{"compound": "RuNiAl2", "space_group": "P4/mmm", "system": "(110) slab, 8.4 Å slab", "method": "DFT (r2SCAN)", "electronic density of states near the Fermi level (within about 0.2 eV) [states/eV per atom]": 0.470}
{"compound": "NbPt2", "space_group": "Immm", "system": "(010) slab, 6.0 Å slab", "method": "DFT-PBE", "electronic density of states near the Fermi level (within about 0.2 eV) [states/eV per atom]": 1.196}